Simulation summary

Q: What does r²SCAN give for an O atom (bonded to 2 In, 1 Ga and 1 Zn; 3.75 Å from the defect) at an O vacancy holding one H (charge +1; as H on metal; the missing O was bonded to 1 In and 3 Ga; nearest metals Ga at 2.0 Å, Ga at 2.3 Å, Ga at 2.4 Å, In at 2.5 Å and Ga at 3.7 Å) in InGaZnO<sub>4</sub> in the amorphous phase (remark: not checked against measurements; a learned potential made the glass; without the cell's charged background, about 0.2 eV higher per unit of positive charge; with the core hole its sign may differ)?
A: The initial-state O 1s binding energy relative to the average for oxygen in the defect-free film is 0.07 eV and the O 1s binding energy shift in the initial-state approximation, relative to the same atom without the defect is 0.43 eV.